First-principles data

| compound | symmetry | lab value | method | result |
|---|---|---|---|---|
| MnCo4Al5 | P4/m | - | r²SCAN | ρ_calc 5.94 g/cm³; energy relative to the most stable decomposition products 30 meV atom⁻¹; crystal binding energy relative to isolated atoms 4.47 eV/atom; electronic DOS g(EF) 0.26 per eV per atom |
| RbZr6Cl7 | P3 | - | r2SCAN+rVV10 | ρ_calc 4.04 g/cm³; energy relative to the most stable decomposition products 55 meV atom⁻¹; crystal binding energy relative to isolated atoms 4.91 eV/atom; electronic DOS g(EF) 0.21 per eV per atom |
| CuBaGeN | P4/nmm, no. 129 | - | GGA-PBEsol | ρ_calc 6.42 g/cm³; electronic DOS g(EF) 0.43 per eV per atom |
| AuPt3Fe4 | P4/mmm, no. 123 | - | r²SCAN | ρ_calc 14.75 g/cm³; energy relative to the most stable decomposition products 34 meV atom⁻¹; crystal binding energy relative to isolated atoms 5.12 eV/atom; electronic DOS g(EF) 0.52 per eV per atom |
| ZnBiBa2O6 | Fm-3m, no. 225 | - | r²SCAN | ρ_calc 7.48 g/cm³; energy relative to the most stable decomposition products 69 meV atom⁻¹; crystal binding energy relative to isolated atoms 4.38 eV/atom; electronic DOS g(EF) 0.53 per eV per atom |
| Ir7CuLa16O48 | P-1, no. 2 | - | r²SCAN | ρ_calc 6.96 g/cm³; energy relative to the most stable decomposition products 31 meV atom⁻¹; crystal binding energy relative to isolated atoms 5.94 eV/atom |
| Pd5Cd | C2/m | - | r²SCAN | ρ_calc 11.48 g/cm³; energy relative to the most stable decomposition products 1 meV atom⁻¹; crystal binding energy relative to isolated atoms 3.80 eV/atom; electronic DOS g(EF) 1.23 per eV per atom |
| CsRbLiPO4 | Pnma | - | r²SCAN | ρ_calc 3.84 g/cm³; energy relative to the most stable decomposition products 15 meV atom⁻¹; crystal binding energy relative to isolated atoms 4.66 eV/atom |
| Ga3FeMn2 | P4/mmm, no. 123 | - | r²SCAN | ρ_calc 7.58 g/cm³; energy relative to the most stable decomposition products 26 meV atom⁻¹; crystal binding energy relative to isolated atoms 3.45 eV/atom; electronic DOS g(EF) 0.46 per eV per atom |
| Hf15Ge16 | Cm, no. 8 | - | GGA-PBEsol | ρ_calc 11.27 g/cm³; energy relative to the most stable decomposition products 47 meV atom⁻¹; electronic DOS g(EF) 0.35 per eV per atom |
| MnP-type PdGe | Pnma, no. 62 | - | r²SCAN | ρ_calc 9.21 g/cm³; energy relative to the most stable decomposition products -27 meV atom⁻¹; crystal binding energy relative to isolated atoms 4.41 eV/atom; electronic DOS g(EF) 0.26 per eV per atom |
| Ga4Sc2O9 | C2/m, no. 12 | - | r²SCAN | ρ_calc 5.00 g/cm³; energy relative to the most stable decomposition products 5 meV atom⁻¹; crystal binding energy relative to isolated atoms 5.67 eV/atom |
| rock-salt CaTe | Fm-3m, no. 225 | density = 4.33 g/cm³ (B1), cohesive energy = 662 kJ/mol (heats of formation) | r²SCAN | ρ_calc 4.29 g/cm³; crystal binding energy relative to isolated atoms 4.10 eV/atom |
| Zr4C2PCl2 | P63/mmc, no. 194 | - | GGA-PBEsol | ρ_calc 5.24 g/cm³; energy relative to the most stable decomposition products 12 meV atom⁻¹; electronic DOS g(EF) 0.33 per eV per atom |
| ZnMgCu2Na2Te4 | Pm, no. 6 | - | r²SCAN | ρ_calc 5.04 g/cm³; energy relative to the most stable decomposition products 39 meV atom⁻¹; crystal binding energy relative to isolated atoms 2.88 eV/atom |
| Ga4O5F2 | C2/m, no. 12 | - | rev-vdW-DF2 | ρ_calc 5.48 g/cm³ |
| Ir3La | R-3m, no. 166 | - | r²SCAN | ρ_calc 16.02 g/cm³; energy relative to the most stable decomposition products 4 meV atom⁻¹; crystal binding energy relative to isolated atoms 6.91 eV/atom; electronic DOS g(EF) 0.81 per eV per atom |
| Zr2ScO2 | R-3m, no. 166 | - | r²SCAN | ρ_calc 6.13 g/cm³; crystal binding energy relative to isolated atoms 6.62 eV/atom; electronic DOS g(EF) 0.361 per eV per atom |
| Al2Mg2Se5 | R-3m, no. 166 | - | r2SCAN+rVV10 | ρ_calc 3.96 g/cm³; energy relative to the most stable decomposition products 16 meV atom⁻¹; crystal binding energy relative to isolated atoms 3.94 eV/atom |
| Hf4Sc3N8 | C2/m, no. 12 | - | r²SCAN | ρ_calc 8.77 g/cm³; energy relative to the most stable decomposition products 79 meV atom⁻¹; crystal binding energy relative to isolated atoms 7.02 eV/atom; electronic DOS g(EF) 0.11 per eV per atom |
| Ti12O23 | C2/m | - | GGA-PBEsol | ρ_calc 4.01 g/cm³; energy relative to the most stable decomposition products 6 meV atom⁻¹; electronic DOS g(EF) 0.19 per eV per atom |
| Be4MgN3 | P-3m1, no. 164 | - | r²SCAN | ρ_calc 2.80 g/cm³; energy relative to the most stable decomposition products 176 meV atom⁻¹; crystal binding energy relative to isolated atoms 4.86 eV/atom |
| LiCsO | P21/c, no. 14 | - | optB86b-vdW | ρ_calc 4.47 g/cm³; energy relative to the most stable decomposition products 22 meV atom⁻¹ |
| Zn6SbBrO12 | R-3 | - | r2SCAN+rVV10 | ρ_calc 5.93 g/cm³; energy relative to the most stable decomposition products 137 meV atom⁻¹; crystal binding energy relative to isolated atoms 3.57 eV/atom |